Formula, Symmetry, Theory, Remark, Result
ZrSi2O6, "C2/c, #15", DFT-HSE06, -, calculated band gap Eg 6.8 eV
RuGa2 (010) (Fddd) with a TiAl (101) (P4/mmm) overlayer, -, r2SCAN+rVV10 with HSE06 band edges, this method failed a lab check: a barrier's change between two metals on one substrate, n-type SBH 0.629 eV; p-type SBH -0.0396 eV
PrH2 (111) (Fm-3m) deposited on Bi2O2S (021) (Pnnm), -, r2SCAN+rVV10, this method failed a lab check: work of separation, W_sep 1.28 J/m^2
LaOF (101) (P4/nmm) on top of CaZn2P2 (0001) (P-3m1), -, r2SCAN+rVV10 with HSE06 band edges, -, VBO (LaOF relative to CaZn2P2) -3.33 eV; CBO (LaOF relative to CaZn2P2) 1.56 eV
"Cr (110) (Im-3m) deposited on Au (110) (Fm-3m), fit 3", -, r2SCAN+rVV10, -, W_sep 3.45 J/m^2; shortest interatomic distance across the interface 2.58 Å; Φ(Cr) − Φ(Au) -0.142 eV
"SrIn2O4 (001) (Pnma) on top of SnO2 (110) (P42/mnm), fit 3", -, r2SCAN+rVV10 with HSE06 band edges, -, VBO (SrIn2O4 relative to SnO2) 0.229 eV; CBO (SrIn2O4 relative to SnO2) 0.864 eV
BaGeF6 (01-12) (R-3m) deposited on BeSiN2 (010) (Pna21), -, r2SCAN+rVV10, -, W_sep 0.812 J/m^2; shortest interatomic distance across the interface 1.76 Å; dipole-induced potential shift at the interface -1.36 eV
BaMg2As2 (0001) (P-3m1) deposited on MoSe2 (0001) (P63/mmc), -, r2SCAN+rVV10, -, W_sep 0.440 J/m^2; shortest interatomic distance across the interface 2.92 Å; dipole-induced potential shift at the interface -0.368 eV
WSe2 on BiClTe, -, r2SCAN+rVV10, -, interlayer binding energy 13.8 meV/Å^2; separation between the two sheets 3.66 Å; interface dipole (ID) -0.0144 eV
Cu2CdSiS4 (010) (Pmn21) deposited on ZnS (10-10) (P63mc), -, r2SCAN+rVV10, -, W_sep 0.551 J/m^2; shortest interatomic distance across the interface 2.29 Å; dipole-induced potential shift at the interface -0.314 eV
Pnnm FeP2(010) on Fm-3m PbSe(111), -, r2SCAN+rVV10 with HSE06 band edges, -, VBO (FeP2 relative to PbSe) -1.19 eV; CBO (FeP2 relative to PbSe) 0.115 eV
PdS2 monolayer contacted by VSe2, -, r2SCAN+rVV10, -, rigid work of separation 0.296 J/m^2; sheet-to-surface distance 3.14 Å; contact work function 5.22 eV; vacuum level change (sheet-covered minus bare surface) -0.0552 eV